PBEsol run on ordered CuS0.5Te0.5 (P-4m2, tetragonal), +2.4% (100) biaxial strain, out-of-plane dimension fixed finished: calculated band gap = 0.00 eV
HSE03 run on LaAlSi (I41md) finished: calculated band gap = 0.00 eV
r2SCAN run on Cs2NaAlF6 (Fm-3m, cubic) finished: calculated band gap = 8.05 eV
PBEsol run on CsNaMoCl6 (P312) finished: calculated band gap = 0.00 eV